Al1 Mg2 Ti1 (space group P4/mmm, #123) by SG4 => density of states within about 0.2 eV of the Fermi level 0.583 states/eV per atom, mean Fermi velocity 3.752 10⁵ m/s, shear modulus (Hill average) 47.12 GPa, Young's modulus (Hill average) 116.2 GPa, elastic constant C11 105.0 GPa, elastic constant C12 71.99 GPa